Simulation summary

the gas-phase reaction Co(CO)3(NO) → Co(CO)3 + NO | a collision-limit estimate on ωB97M-V//PBE0-D3(BJ) (remark: not checked against measurements; the functionals disagree widely; spin-contaminated) | upper limit of log10 k∞ (k∞ in s⁻¹) at 200 °C 2.2 | upper limit of log10 k∞ (k∞ in s⁻¹) at 300 °C 5.1 | upper limit of log10 k∞ (k∞ in s⁻¹) at 400 °C 7.2
bare C54-TiSi2(001), Pt atom (bonded to 4 C, and to 2 Si of the surface) of intact adsorbed Pt(MeCp)Me3, coverage 0.64 per nm² | RPBE ΔSCF on r²SCAN+rVV10 geometries (remark: not checked against measurements; the thin slab distorts; the surface is metastable, as it has a lower form; partly dissociated, with a bond stretched by over 18%; at best metastable, as a reacted form is lower; less sure for a transition metal in a compound) | core-level Pt 4f7/2 binding-energy shift (relative to Pt bonded to 8 C in gaseous Pt(MeCp)Me3, after adding the adsorbate-free surface's work function) -2.10 eV
the Ni adatom on Ni-terminated δ-Ni2Si(100), ideal cut, lowest-energy termination | DFT-PBEsol (remark: not checked against measurements) | effective formation energy, measured from the perfectly stoichiometric bulk crystal at 300 °C 0.44 eV
fcc Ag | PBEsol + Boltzmann transport | phonon-limited electrical resistivity at 295 K 1.60 μΩ cm | phonon-limited electrical resistivity at 373 K 2.04 μΩ cm | phonon-limited electrical resistivity at 673 K 3.72 μΩ cm
perovskite SrHfO3 with 2 Ga for Hf and 1 O vacancy in 8 formula units, lowest arrangement found, stress-free, space group Amm2, pseudocubic axes a ≤ b ≤ c, single domain at 0 K and fixed strain | r²SCAN+rVV10 with PBEsol's Born charges and ε∞ (remark: this method missed its lab check) | directionally averaged static relative permittivity εr 26.4 | static dielectric constant along a 25.8 | static relative permittivity along the b axis 25.8 | c-axis static dielectric constant 27.7
a-C:H with 36 at.% H (modeled as C96H54), one NO molecule, at one cell's bottleneck, in a ring of 17 C atoms, centred 1.46 Å from the nearest atom of the undisturbed glass, closest contact N to H 1.98 Å | r²SCAN+rVV10 (remark: the glass is a bond-switching model; the search can miss sites where the gas takes an electron or reacts; a lower path may be missing) | length of the activated jump 3.0 Å | largest net host-atom displacement for the hop across the barrier 0.7 Å | barrier height of that single hop above the higher of its two minima, at coarser numerical settings 0.34 eV | energy barrier for that single jump from its lower-energy side at coarser settings 0.96 eV
OH-terminated α-cristobalite SiO2(101), 4.9 single SiOH/nm², reaction O-AlMe(OiPr)* + H → O-Al(OiPr)* + CH4 (ligand's removal by a hydrogen atom; following O-H* + AlMe2(OiPr) → O-AlMe(OiPr)* + CH4; the grafted Al is bonded to one O and one OH of the surface), 1.63 nm² cell | r²SCAN+rVV10 | d(H–C) at the TS (bond formed) 1.49 Å | d(Al–C) at the TS (bond cleaved) 2.20 Å | lower bound on the TS imaginary frequency 1031 cm⁻¹
amorphous SiOₓ with x = 1.75 (modelled as Si40O70), reaction Si-O + NH3 → Si-NH2 + H-O of one molecule with one Si-O bond, at one 1.63 Å bond picked for a low transition state, with the attacked Si bonded to 4 O, and the leaving O to 2 Si at an angle of 140° to the bond, before the molecule comes | r²SCAN+rVV10 (remark: the glass is a bond-switching model) | net atomic charge on the attacked Si (Bader) 3.27 e | Bader charge on the leaving O atom -1.63 e
a-Ga2O3, O atom (neighbours Ga at 1.88 Å (which has 5 O), Ga at 1.94 Å (5 O), Ga at 2.00 Å (4 O), Ga at 2.22 Å (5 O); 2.22 Å from the defect) at an O vacancy (charge +1; the missing O was bonded to 3 Ga; nearest metals Ga at 1.7 Å, Ga at 1.9 Å, Ga at 2.4 Å, Ga at 3.3 Å and Ga at 3.6 Å) | DFT-r2SCAN (remark: not checked against measurements; a learned potential made the glass; this form is never the stable one in HSE06) | isotropic ¹⁷O hyperfine constant a_iso -85.0 MHz | ¹⁷O HFC tensor principal value of least magnitude -75.0 MHz | principal ¹⁷O HFCC (middle in magnitude) -75.0 MHz | ¹⁷O hyperfine tensor eigenvalue of greatest magnitude -105 MHz
bilayer heterojunction with a SnS2 top layer and a polar CuInP2Se6 bottom layer, √3×√3 on 1×1 cells, rotated by 30°, the polar layer strained to fit, the polar layer's dipole towards SnS2, which lies on its side with the Cu | HSE06 on r²SCAN+rVV10 geometries (remark: not checked against measurements) | valence band maximum relative to the vacuum above (at Γ in the supercell's folded zone) -6.043 eV | projected weight of the highest-energy valence band state on layer 1 from the bottom 100 % | projected weight of the highest-energy valence band state on layer 2 from the bottom 0.00 % | conduction band minimum relative to the vacuum above (at M in the supercell's folded zone) -4.922 eV | contribution of layer 1 from the bottom to the conduction band minimum 3 % | contribution of layer 2 from the bottom to the conduction band minimum 97 %
gaseous CoBr2⁻, triplet, anion of: cobalt dibromide | ωB97X-D3(BJ) | central atom–ligand distance d(Co–Br) 2.314 Å | bond angle ∠(Br–Co–Br) 180 degrees
O-site vacancy in a stack of orthorhombic Hf0.5Zr0.5O2 between two TiN(111) contacts with O added at an areal density of 5.6 nm⁻², 6.2 Å from the electrode's outer plane at interface 2, in the orthorhombic Hf0.5Zr0.5O2, at a site bonded to 2 Hf + 1 Zr, 6.3×10¹³ per cm² | LAK (remark: one site in one model; the oxide holds a little charge at the Fermi level) | equilibrium defect charge state at the electrode's Fermi level 0.00 e
otherwise H-passivated (110) surface of Si, band of the Si-H stretch of SiH bonded to Ge and two Si (one mode per cell) at the reacting site before the step SiH4(g) → SiH3* + H* (at two bonded surface atoms (bare Ge and bare Ge)), 1.3 nm² cell | DFT-PBEsol (remark: not checked against measurements) | out-of-plane IR intensity per cell 8.6 km/mol
reaction Ru(CO)4(g) + 3 [AlH(CH3)2]2(g) → RuAl6(s) + 4 CO(g) + 3 H2(g) + 12 CH3(g) | r²SCAN+rVV10//rev-vdW-DF2 (remark: this method missed its lab check, putting depositions too far uphill) | ΔE_elec of reaction 21.31 eV | free energy of reaction, ΔGr, at 200 °C and a partial pressure of 1 bar for each gas 10.35 eV | free energy of reaction, ΔGr, at 300 °C and a partial pressure of 1 bar for each gas 8.37 eV | free energy of reaction, ΔGr, at 400 °C and a partial pressure of 1 bar for each gas 6.40 eV
cleavage of chlorine from surface-bound SiBr2Cl, with SiBr2 and Cl both staying adsorbed, on NbSi2(10-12) terminated by silicon | optB88-vdW//rev-vdW-DF2 (remark: not checked against measurements) | ΔE_rxn (species adsorbed separately) -0.26 eV
ZrO2 (P42/nmc), Pt on Zr's site, in the growth that favours it most, with chemical potentials relative to the elements of 0 eV for Pt and -8.96 eV for Zr | r²SCAN with HSE06 band edges (remark: not checked against measurements) | formation energy in the -1 charge state with the Fermi level at the valence band maximum 5.48 eV | formation energy in the -2 charge state with the Fermi level at the valence band maximum 8.09 eV | formation energy in the -3 charge state with the Fermi level at the valence band maximum 12.66 eV | formation energy in the -4 charge state with the Fermi level at the valence band maximum 16.36 eV | E_form (EF at midgap) 1.87 eV
aqueous [In(C3H4N2)2(H2O)4]³⁺ ion, octahedral, singlet, ligand bound by 2 ring N, protonated at ring N ×2; ligand, in any protonation state: pyrazole | ωB97M-V/SMD//B3LYP-D4 with no outer waters | In–N(ring) WBI 0.43 | min. In–O(aqua) Wiberg bond order (WBO) 0.29 | highest Wiberg bond index (WBI) between In and a coordinated water molecule 0.31
a free-standing (-111) film of 6 cation layers cut from monoclinic (P21/c) Hf0.5Zr0.5O2, Hf and Zr in alternate planes, bare, doped with 2 Gd for Hf and 1 O vacancy per 44 Å² cell, dopants in the second cation layer | r²SCAN+rVV10 (remark: this method missed its lab check; includes a move of the O vacancy to the surface) | dopant segregation energy relative to the middle of the slab (negative = favorable) -0.548 eV per Gd
perovskite-phase CaTiO3 with La occupying 1 of the Ca sites and Ga occupying 1 of the Ti sites in 8 formula units, one quasi-random cell, stress-free, space group P1, pseudocubic axes a ≤ b ≤ c | r²SCAN+rVV10 (remark: not checked against measurements; includes local shifts around the defects) | mean Ti polar displacement ⟨ua⟩ 0.003 Å | average polar shift of Ti in the b direction 0.002 Å | site-averaged Ti polar displacement δc 0.026 Å
polar orthorhombic ZrO2 with Ge substituting for 6.25% of the cations, stress-free, one quasi-random Zr30Ge2O64 cell, uniform polarization reversal through the tetragonal structure | HSE06 on r²SCAN+rVV10 geometries | theoretical energy gap (at the transition state) 5.6 eV
substrate-free 1L-GaSe with one adsorbed Ni atom | dielectric-dependent range-separated hybrid r²SCAN (remark: the same atoms are lower as another defect; such values missed their lab check) | transition level ε(1+/0) measured from the VBM 1.72 eV | transition level ε(1+/0) measured down from the CBM 2.02 eV | charge-state transition energy E(+1/0) on the absolute vacuum scale -5.07 eV | transition level ε(0/1-) measured from the VBM 2.67 eV | transition level ε(0/1-) measured down from the CBM 1.07 eV | charge-state transition energy E(0/-1) on the absolute vacuum scale -4.13 eV
amorphous InGaZnO4 of low density (4.75 g/cm³), O atom (bonded to 1 In, 1 Ga and 1 Zn at 1.86 to 2.05 Å), defect-free, quenched sample 2 | LAK on r²SCAN geometries (remark: such values missed their lab check; a learned potential made the glass) | NQCC C_Q for ¹⁷O 4.28 MHz
interstitial carbon just below the silicon-terminated (112) surface of tetragonal WSi2, 1.2 C atoms/nm², most stable site 2.15 to 4.3 Å deep | rev-vdW-DF2 (remark: a host atom moved far off its site) | C vibrational frequency (lowest of three modes, frozen lattice) 435 cm⁻¹ | middle of the three vibrational frequencies of C (host atoms fixed) 442 cm⁻¹ | wavenumber ν̃ of the highest of three localised carbon vibrations in a static lattice 732 cm⁻¹
nitrogen incorporated in place of oxygen in an amorphous In-Ga-O network (In-to-Ga ratio of 1 to 2), at an O site originally bonded to Ga at 1.79 Å, Ga at 1.83 Å | HSE06 (relaxed in HSE06) (remark: a learned potential made the glass; not checked against measurements, and a related check on crystals missed; one site in one model) | energy of the oxygen vacancy filling reaction with half a molecule of N2 (defect charge 0 unfilled and -1 filled, Fermi level at the conduction band minimum, negative if favoured) 0.74 eV | energy of the oxygen vacancy filling reaction with half a molecule of N2 (defect charge +2 unfilled and -1 filled, Fermi level at the conduction band minimum, negative if favoured) -1.76 eV